Calculated properties

At the HSE06 hybrid DFT level, cubic La$_3$RhIn$_4$ (No. 229) (remark: doubtful: it includes the strain energy of another functional's geometry) shows a ΔE$_{mix}$ vs. Pm$\bar{3}$m RhIn and Pm$\bar{3}$m LaIn of 354.2 meV atom⁻¹. According to r2SCAN meta-GGA, cubic LaRh$_3$In$_4$ (No. 229) (remark: doubtful: the cell and its end members may not have kept one structure) has a ΔE$_{mix}$ vs. Pm$\bar{3}$m RhIn and Pm$\bar{3}$m LaIn of 563.9 meV atom⁻¹.